compound & space group & case & theory & remark & result \\
\hline
Hf6MnSn2 & P-62m & - & HSE & - & near-Fermi-level density of states (DOS, window half-width ≈ 0.4 eV) 0.613 states/eV per atom \\
Au2Cu & Pnma & (100) surface, 8.3 Å film & GGA-PBEsol & - & WF 4.92 eV \\
NbPt$_{12}$Al$_{3}$ & P4/mmm & neutral vacant Al site (site 2 of 2), 32-atom cell, from the pure elements & r²SCAN+SOC & doubtful: it includes the strain energy of another functional's geometry & formation energy 3.35 eV \\
Ag$_{2}$Al (001) surface & P4/nmm & 12.0 Å film & AM05 & - & calculated energy band gap 0.00 eV \\
Ti$_{3}$Al$_{2}$ & R$\bar{3}$m & Nb on the Ti site (next to 7 Al and 7 Ti), 1 in 21 & r²SCAN & - & near-Fermi-level density of states (DOS, window half-width ≈ 0.4 eV) 0.643 states/eV per atom; spin polarization near E$_{F}$ -11.68 %; total spin magnetic moment of the cell 9.519 μ_B; maximum local spin moment 0.849 μ_B \\
Ra$_{2}$ScPtO$_{6}$ & Fm$\bar{3}$m & N on the O site, 1 in 24 & GGA-PBEsol & - & near-Fermi-level density of states (DOS, window half-width ≈ 0.4 eV) 0.520 states/eV per atom \\
YVN$_{2}$ & P6$_{3}$/mmc & - & HSE & - & calculated largest energy gap near the Fermi level 0.324 eV; calculated highest occupied to lowest unoccupied eigenvalue gap 0.324 eV \\
Ag$_{2}$CdSiS$_{2}$Se$_{2}$ (110) surface & Fmm2 & 8.5 Å film & optPBE-vdW & - & VBM depth below vacuum 5.74 eV \\
RbGaBiH & P3m1 & neutral Ga vacancy, 36-atom cell, from the pure elements & r²SCAN+D3(BJ)-ATM & doubtful & formation energy 1.44 eV \\
CaMg$_{2}$MnSe$_{4}$ & Fmmm & Bi on the Se site (next to 1 Ca, 4 Mg and 1 Mn), 1 in 16 & r²SCAN & - & calculated largest energy gap near the Fermi level 0.743 eV; calculated highest occupied to lowest unoccupied eigenvalue gap 0.131 eV \\
lutetium oxybromide (LuOBr) & R$\bar{3}$m & nanosheet, 2 layers & r²SCAN+D3(BJ) & - & VBM depth below vacuum 7.42 eV \\
Hf$_{4}$C$_{2}$SiGe (11$\bar{2}$0) surface & P$\bar{6}$m2 & 8.1 Å film & HSE03 & - & near-Fermi-level density of states (DOS, window half-width ≈ 0.2 eV) 0.420 states/eV per atom \\